Formula	Symmetry	System	Theory	Density of states within about 0.4 eV of the Fermi level [states/eV per atom]
Nb3Au	Pm-3n, #223	-	HSE12s	1.055
TaPd6Bi	P4/mmm, #123	platinum substitutional on palladium (PtPd) (next to 8 Pd and 4 Ta), 1 in every 24 substituted	r²SCAN	0.527
filled beta-Mn-type Mo3Ni2N	-	neutral vacancy on the nitrogen sublattice (VN), 24-atom host supercell	r2SCAN+SOC	0.746
TaVAl6	P4/mmm	Ge substituting for Al (next to 8 Al and 4 V), 8.33% Ge	r²SCAN	0.299
TaSe2	P-6m2	S substituting for Se (site 1 of 4), 1 in 24	HSE06+D3(BJ)	0.548
YSc2Al	P4/mmm	-	OFR2	1.242
Y4RuNi3	P4/mmm, #123	-	HSE06	0.453
W3MoGe2Si6	C2/m, #12	aluminum substitutional on germanium (AlGe), 16.7% Al doping	SOGGA	0.189